Computed values

NiW3Mo2 (space group Amm2, #38), 8 GPa by WC -> density of states within about 0.2 eV of the Fermi level 1.186 states/eV per atom
IrTi (space group P4/mmm, #123), -2.4% strain along the [001] axis, no transverse cell relaxation by TPSS -> density of states within about 0.2 eV of the Fermi level 0.977 states/eV per atom, mean Fermi velocity 4.254 10⁵ m/s, uniaxial stress, positive in tension -8.789 GPa
Hf3SSe3Te2 (space group Cm), -1.5% uniaxial strain along [010] by rev-vdW-DF2 -> density of states within about 0.2 eV of the Fermi level 0.157 states/eV per atom, energy relative to the unstrained cell 1.637 meV/atom, uniaxial stress, positive in tension -1.228 GPa
AgCo (space group R-3m, #166), -0.8% (0001) biaxial strain by r2SCAN-L -> density of states within about 0.2 eV of the Fermi level 0.625 states/eV per atom, mean Fermi velocity 4.853 10⁵ m/s, spin polarisation near the Fermi level -56.59 %, largest spin moment on one atom 1.834 μB
Mo4TaSc (space group C2/m, #12) by r2SCAN meta-GGA -> density of states within about 0.2 eV of the Fermi level 0.714 states/eV per atom
Al4CuPt2 (space group I4/mmm, #139), lattice fixed to that of Co2CuAl4 by DFT (PBEsol) -> density of states within about 0.2 eV of the Fermi level 0.313 states/eV per atom, shear modulus (Hill average) 79.15 GPa, Young's modulus (Hill average) 211.1 GPa, elastic constant C13 177.4 GPa, elastic constant C33 272.9 GPa, elastic constant C44 104.4 GPa
RuCo4Rh3 (space group Cm, #8) by HSEsol -> density of states within about 0.2 eV of the Fermi level 0.466 states/eV per atom, spin polarisation near the Fermi level -38.51 %, largest spin moment on one atom 2.296 μB
Fe2Co3Ni2 (space group R3m) by r2SCAN meta-GGA -> density of states within about 0.2 eV of the Fermi level 0.975 states/eV per atom, spin polarisation near the Fermi level -73.13 %, largest spin moment on one atom 2.885 μB
EuIr2Sb2 (space group I4/mmm), on the lattice of EuNi2Sb2 by DFT (PBEsol) -> density of states within about 0.2 eV of the Fermi level 1.265 states/eV per atom, spin polarisation near the Fermi level 34.07 %, largest spin moment on one atom 6.514 μB
AlPd2Ti (space group P6_3/mmc, #194) by AM05 -> density of states within about 0.2 eV of the Fermi level 0.749 states/eV per atom
Pd3CaSi2 (space group P6/mmm, #191) by DFT (PBEsol) -> density of states within about 0.2 eV of the Fermi level 0.542 states/eV per atom, shear modulus (Hill average) 56.06 GPa, Young's modulus (Hill average) 147.6 GPa, elastic constant C11 180.4 GPa, elastic constant C12 83.98 GPa, elastic constant C13 110.5 GPa
SmNiRuGe2 (space group I-4m2), at 1.5 GPa by MVS -> density of states within about 0.2 eV of the Fermi level 1.176 states/eV per atom, spin polarisation near the Fermi level 64.26 %, largest spin moment on one atom 5.342 μB
RuCoTi2Si2 (space group R3m, #160) by DFT-LDA -> density of states within about 0.2 eV of the Fermi level 0.712 states/eV per atom
PdPt7 (space group Fm-3m, #225), +0.75% (001) biaxial strain by DFT (PBEsol) -> density of states within about 0.2 eV of the Fermi level 1.844 states/eV per atom, energy relative to the unstrained cell 1.380 meV/atom, mean in-plane stress, positive in tension 1.872 GPa
PdBaBN (space group P4/nmm, #129) by TPSS -> density of states within about 0.2 eV of the Fermi level 0.147 states/eV per atom
AlIn2AsSb2 (space group F222, #22), uniaxially strained by +3% along [001] by DFT (PBEsol) -> density of states within about 0.2 eV of the Fermi level 0.410 states/eV per atom, energy relative to the unstrained cell 5.579 meV/atom, uniaxial stress, positive in tension 2.451 GPa
NiTa7 (space group I4/mmm, #139) by DFT (PBEsol) -> density of states within about 0.2 eV of the Fermi level 0.724 states/eV per atom, shear modulus (Hill average) 73.28 GPa, Young's modulus (Hill average) 197.0 GPa, elastic constant C11 314.7 GPa, elastic constant C12 149.9 GPa, elastic constant C13 173.3 GPa
TaWV2C4 (space group C2/m) by HSE03 -> density of states within about 0.2 eV of the Fermi level 0.325 states/eV per atom
ReCl6 (space group P-31m, #162), -2% (0001) biaxial strain by TASK -> density of states within about 0.2 eV of the Fermi level 0.476 states/eV per atom, spin polarisation near the Fermi level 100 %, largest spin moment on one atom 1.133 μB
Ga4ZnPd3Sr2 (space group P-4m2, #115), lattice fixed to that of Sr2Au3ZnGa4 by AM05 -> density of states within about 0.2 eV of the Fermi level 0.550 states/eV per atom
HfTaS2Te2 (space group P3m1) by rVV10 -> density of states within about 0.2 eV of the Fermi level 0.590 states/eV per atom, shear modulus (Hill average) 21.41 GPa, Young's modulus (Hill average) 53.39 GPa, elastic constant C11 96.28 GPa, elastic constant C12 21.72 GPa, elastic constant C13 14.03 GPa
VTaNb2Ge2 (space group Immm, #71) by r2SCAN meta-GGA -> density of states within about 0.2 eV of the Fermi level 0.570 states/eV per atom, shear modulus (Hill average) 75.02 GPa, Young's modulus (Hill average) 198.8 GPa, Poisson's ratio (Hill average) 0.325, longitudinal speed of sound in a polycrystal 5.488 km/s, transverse speed of sound in a polycrystal 2.795 km/s
Au8Fe (space group I4/mmm, #139) by r2SCAN meta-GGA -> density of states within about 0.2 eV of the Fermi level 0.525 states/eV per atom, spin polarisation near the Fermi level -51.41 %, largest spin moment on one atom 3.306 μB
AuPd2Ba4 (space group R-3m, #166) by DFT (PBEsol) -> density of states within about 0.2 eV of the Fermi level 0.522 states/eV per atom
Sn2MgSb2 (space group Cmc2_1, #36) by r2SCAN meta-GGA -> density of states within about 0.2 eV of the Fermi level 0.262 states/eV per atom
OsTaTi2 (space group P4/mmm, #123) by HSE06 hybrid DFT -> density of states within about 0.2 eV of the Fermi level 0.638 states/eV per atom
inverse Heusler CoMn2Ge (space group F-43m, #216), -1.5% (001) biaxial strain by DFT (PBEsol) -> density of states within about 0.2 eV of the Fermi level 0.805 states/eV per atom, mean Fermi velocity 1.247 10⁵ m/s, spin polarisation near the Fermi level 95.35 %, largest spin moment on one atom 2.607 μB, magnetocrystalline anisotropy (positive for an easy axis) 0.025 meV/atom, magnetocrystalline anisotropy per volume (positive for an easy axis) 0.356 MJ/m³
Pt3ScGe (space group P4mm, #99) by PBEsol+U -> density of states within about 0.2 eV of the Fermi level 0.367 states/eV per atom
TlAu (space group Pnma, #62) by HSE06 hybrid DFT -> density of states within about 0.2 eV of the Fermi level 0.315 states/eV per atom, shear modulus (Hill average) 7.01 GPa, Young's modulus (Hill average) 19.96 GPa, Poisson's ratio (Hill average) 0.424, longitudinal speed of sound in a polycrystal 1.970 km/s, transverse speed of sound in a polycrystal 0.715 km/s
SnZr2 (space group I4/mcm, #140) by WC -> density of states within about 0.2 eV of the Fermi level 0.545 states/eV per atom
Sc4AsSb2Bi (space group P2/m, #10), 0.5 GPa by r2SCAN meta-GGA -> density of states within about 0.2 eV of the Fermi level 0.142 states/eV per atom
Cr4W4Ta (space group I4/mmm, #139) by r2SCAN meta-GGA -> density of states within about 0.2 eV of the Fermi level 0.494 states/eV per atom